rev-vdW-DF2 gives CHC on the (100) surface of rhodium (remark: this method missed its lab check) an energy of formation from CH$_4$(g) and H$_2$(g) of 1.78 eV.

RPBE//rev-vdW-DF2 predicts that CHOH on the (100) surface of iridium (remark: the same calculation in rev-vdW-DF2 missed its lab check) has a formation energy E$_f$ with respect to gaseous CH$_4$, H$_2$O and H$_2$ of 1.35 eV.

HISS predicts that interstitial hydrogen near the interface between amorphous HfO$_2$ and the underlying amorphous SiO$_2$ (4.0 Å from interface 1 in a-HfO$_2$, bonded to 1 O for q = +2 and to 3 Hf for q = -1, E$_F$ at the VBM of a-HfO$_2$, relative to H$_2$ molecules) (remark: one site in one model; its depth differs with its charge; not checked against measurements) has an E$_f$ (q = -1) of 5.44 eV.

r²SCAN gives an O vacancy near the SiO$_2$/4H-SiC(1$\bar{1}$00) interface (1.3 Å into the amorphous SiO2 from interface 1, at a site bonded to 2 Si, Fermi level at the VBM of 4H-SiC, against O2 molecules) (remark: one site in one model; not checked against measurements) an E$_f$ (q = 0) of 5.11 eV.

r2SCAN+rVV10//rev-vdW-DF2 predicts that MoCpN(CO) adsorbed on Mo(110) precovered with 10.7 O per nm² (surface cell area 1.12 nm²) (remark: the same calculation in rev-vdW-DF2 missed its lab check on clean surfaces; the layer rearranges into a higher form than its reference, and a lower one may exist; the layer has a lower arrangement that the search missed) has a formation energy relative to Mo(s), CH$_4$(g), H$_2$O(g), NH$_3$(g) and H$_2$(g) of 5.56 eV and a change in adsorption energy relative to the clean surface (positive = weaker binding) of 1.45 eV.

r2SCAN+rVV10//rev-vdW-DF2 gives the CHOH adsorbate on the Ru(10$\bar{1}$5) slab with a pre-existing adlayer of 1.8 Cp rings/nm² (surface cell area 1.69 nm²) (remark: the same calculation in rev-vdW-DF2 missed its lab check on clean surfaces) a formation energy E$_f$ with respect to gaseous CH$_4$, H$_2$O and H$_2$ of 0.86 eV.

optB88-vdW//rev-vdW-DF2 gives SiCl$_2$CH$_3$ on Co/Si-terminated CoSi$_2$(110) (remark: the same calculation in rev-vdW-DF2 missed its lab check) a formation energy with CH$_4$(g), SiH$_4$(g), HCl(g) and H$_2$(g) as reference species of -2.57 eV.

r²SCAN predicts that Ga substituting for Si near the Si$_3$N$_4$/GaN interfaces on both polar faces (1.7 Å into the amorphous Si3N4 from interface 1, the Ga face, (0001), of GaN against Si3N4, at a site bonded to 4 N, Fermi level at the VBM of GaN, against α-Ga and Si) (remark: one site in one model; not checked against measurements) has an E$_f$ (q = +1) of 3.91 eV, an E$_f$ (q = 0) of 3.53 eV and an E$_f$ (q = -1) of 3.82 eV.

optB88-vdW//rev-vdW-DF2 predicts that SiBrCH$_3$(ads) on the mixed Si–Ti termination of C54-TiSi$_2$(131) (unit cell edges a < b < c) (remark: the same calculation in rev-vdW-DF2 missed its lab check; some starts fell apart, so it may be short-lived) has a formation energy with CH$_4$(g), SiH$_4$(g), HBr(g) and H$_2$(g) as reference species of -1.90 eV.

RPBE//rev-vdW-DF2 predicts that CH3C(CH2)CH2 adsorbed on Al-terminated NiAl(100) (remark: the same calculation in rev-vdW-DF2 missed its lab check) has an energy of formation from CH$_4$(g) and H$_2$(g) of 3.14 eV.